PBEsol+D3 gives a neutral V_Ge center in SiGeO4 (Cmmm, orthorhombic) (24-atom cell) (remark: doubtful: the moment doesn't fit the electron count, so bands are partly filled on this k-mesh) a net spin moment of the cell of 3.41 μB and a largest spin moment on one atom of 0.586 μB.